compound, case, method, remark, "reaction energy to the adsorbed products, relative to the separated reactants [eV]"
Ru(0001) (clean surface), "reaction EtOH → C2H5O* + H* (by C-H scission; EtOH = ethanol), simulation cell cross-section 1.01 nm²", RPBE//r2SCAN+rVV10, not checked against measurements, 0.21